C10H8I2N2Zn (space group C2/c) by r2SCAN+rVV10 → H–C nearest-neighbor distance 1.08 angstrom, N–C nearest-neighbor distance 1.33 angstrom, N–Zn nearest-neighbor distance 2.03 angstrom, Zn–I nearest-neighbor distance 2.54 angstrom
yttrium scandium carbide (YScC) (space group P3m1) by r2SCAN+rVV10 → Bader partial charge averaged over Y sites 1.23 e, Bader partial charge averaged over Sc sites 1.16 e, Bader partial charge averaged over C sites -2.39 e
intermetallic CaPd3Al5 (space group Cmcm) by DFT-r2SCAN → ρλ product along the least favorable axis 33.1 ×10⁻¹⁶ Ω m²
SrFeNpO5 (space group C2/c) by r2SCAN+U → mean atomic volume 15.2 Å³/atom
Cu2V2O7 (space group C2/m) by DFT-r2SCAN → C11 26.6 GPa, C12 19.0 GPa, C13 36.3 GPa, C22 189 GPa, C23 85.3 GPa, C33 152 GPa
SnIrS (space group P21/c) by DFT-r2SCAN → ∂E_g/∂p -4.1 meV/GPa, calculated band gap volume deformation potential 0.51 eV, calculated dE_g^dir/d ln V -2.67 eV, K 126 GPa
Ag2GaSnS4 (space group I-4) by DFT-r2SCAN → Fermi-level density of states 0.24 per eV per atom
intermetallic Sc4TaIr5 (space group P4/mmm) by DFT-r2SCAN → 3d orbital population per Sc atom (occupied states) 1.9, occupied Sc 3d band centre relative to E_F -3.19 eV, 5d orbital population per Ta atom (occupied states) 3.8, occupied Ta 5d band centre relative to E_F -4.15 eV, 5d orbital population per Ir atom (occupied states) 8.0, occupied Ir 5d band centre relative to E_F -3.45 eV